| formula | symmetry | case | method | remark | M_tot per cell [Bohr magnetons] | maximum local spin moment [Bohr magnetons] |
|---|---|---|---|---|---|---|
| HfSeH₂ | R3̄m | neutral Hf vacancy (VHf), calculated in a cell of 32 atoms | TASK | doubtful: the moment doesn't fit the electron count, so bands are partly filled on this k-mesh | 0.872 | 0.425 |